At the PBEsol+D3(BJ) level, a neutral phosphorus monovacancy (site 3 of 7) in Ga4Al4P7As (P3m1, trigonal) (48-atom supercell, referenced to the pure elements) (remark: doubtful: it includes the strain energy of another functional's geometry) shows an E_f of 3.5 eV.